1. Sb3GaSeS3Te2 in Cm: PET-OMAD-S+D3(BJ) (machine-learned potential) (remark: doubtful: the cells may differ in a second way, such as a distortion that only some of them made, so their differences needn't come from the stated change) ΔE_mix vs. Cm Sb3GaSe4Te2 and Cm Sb3GaS4Te2 -0.222 meV per atom
2. Sb3GaSe3STe2 in No. 8: PET-OMAD-S+D3(BJ) (machine-learned potential) (remark: doubtful: the cells may differ in a second way, such as a distortion that only some of them made, so their differences needn't come from the stated change) ΔE_mix vs. Cm Sb3GaSe4Te2 and Cm Sb3GaS4Te2 11.02 meV per atom